{"formula": "EuZnGe (europium zinc germanide)", "sg": "P6₃/mmc, hexagonal", "xc": "DFT-r2SCAN", "compression modulus [GPa]": 56}